Calculated properties

At the ωB97M-V/C-PCM//B3LYP-D4 level, Ge-O bond breaking by acid hydrolysis (H3O⁺, aqueous) in the Ge(OGeH3)2(OH)-OGeH3 cluster model of GeO2 (3 further explicit waters, etchant at 1 mol/L, associative path) (remark: this method missed its lab check; probably too high, as the hydronium must stay beside the bond) shows a Gibbs energy of the reactant complex relative to the separated reactants (25 °C) of 37.9 kJ/mol, a Gibbs energy of the first transition state relative to the separated reactants (Ge-O forms and H transfer, 25 °C) of 37.0 kJ/mol, a Gibbs energy of the first intermediate relative to the separated reactants (adduct, 25 °C) of 33.8 kJ/mol, a Gibbs energy of the second intermediate relative to the separated reactants (adduct, 25 °C) of 40.5 kJ/mol, a Gibbs energy of the third intermediate relative to the separated reactants (adduct, 25 °C) of 52.1 kJ/mol and a Gibbs energy of the fourth intermediate relative to the separated reactants (adduct, 25 °C) of 45.2 kJ/mol.

At the r2SCAN+rVV10 level, initially bare Si(111), with adatoms and rest atoms (2×2), after adsorbing 10.4 F per nm² (1.53 nm² cell) (remark: a rebuilt layer, which a real surface needn't reach; from a provisional projection) shows a mean F-Si ICOHP (added F bonded to 1 Si) of -8.36 eV and a mean F-Si bond order ICOBI (added F bonded to 1 Si) of 0.68.

At the r²SCAN level, an O vacancy with added F near the interface of orthorhombic Hf0.5Zr0.5O2(100) on amorphous Al2O3 (0.0 Å into the amorphous Al2O3 from interface 1) (remark: one site in one model; a lower structure may be missing; not checked against measurements) shows a passivation reaction energy (negative if exothermic) exchanging atoms with F2 molecules (Fermi level at mid-gap of orthorhombic Hf0.5Zr0.5O2) of -4.84 eV and a passivation reaction energy (negative if exothermic) from HF, releasing 1/2 H2 (Fermi level at mid-gap of orthorhombic Hf0.5Zr0.5O2) of -2.02 eV.

At the r²SCAN level, polar o-Hf0.5Zr0.5O2 co-doped on the cation sublattice with Sc (9.38%) and V (9.38%) (stress-free, one quasi-random Hf13Zr13Sc3V3O64 cell, single domain, axis 1 the long one and 3 along the polarization as counted from fluorite) (remark: not checked against measurements) shows an elastic constant C44 of 74 GPa, an elastic constant C55 of 39 GPa and an elastic constant C66 of 56 GPa.

According to HSE, monoclinic (P21/c) HfO2 with Li on 6.25% of the cation sites and compensating vacancies on 4.69% of the O sites (stress-free, one quasi-random Hf30Li2O61 cell) (remark: not checked against measurements) has a computed band gap (counting any defect levels) of 5.3 eV.

At the G0W0@ωB97X-D3(BJ)//ωB97X-D3(BJ) level, gaseous BH2(OtBu) (name: (tert-butoxy)borane) (remark: not checked against measurements) shows a binding energy of occupied level 14 (counted from the highest, with levels of like energy grouped) of 22.8 eV, a binding energy of occupied level 15 (counted from the highest, with levels of like energy grouped) of 25.5 eV and a binding energy of occupied level 16 (counted from the highest, with levels of like energy grouped) of 31.6 eV.

At the rev-vdW-DF2 on r2SCAN+rVV10 geometries level, the reaction In-O + HBr → In-Br + H-O of one molecule with one In-O bond in In2O3 glass (at one 2.24 Å bond picked for a low transition state, with the attacked In bonded to 5 O, and the leaving O to 4 In at angles of 97°, 101° and 135° to the bond) (remark: the same calculation in r2SCAN+rVV10 missed its lab check on reaction energies; a learned potential made the glass; other bonds change too; the search is unsure in glasses with a metal; the molecule falls apart with no barrier) shows a reaction energy (from the free gas and the empty glass, negative if favourable) of 1.10 eV.

According to r²SCAN, (100) cleavage of HfO2 [Pca21, #29] (polar orthorhombic structure, axes b < c < a, cut between atomic planes 0.17 Å apart, with O outermost on both sides) has a traction (at a rigid opening of 1.05 Å) of 25.4 GPa, a traction (at a rigid opening of 1.4 Å) of 15.4 GPa, a traction (at a rigid opening of 1.9 Å) of 7.09 GPa, a traction (at a rigid opening of 2.6 Å) of 2.48 GPa and a traction (at a rigid opening of 3.6 Å) of 0.56 GPa.